{"compound": "diamond cubic Si", "space_group": "Fd-3m", "system": "vanadium (V, which isn't a vacancy) on Si's site, charge -1, spin 1, about Td symmetry", "method": "PBEsol on HSE06 geometries", "total net spin on silicon atoms [electrons]": 0.19, "total net spin on vanadium atoms [electrons]": 1.81}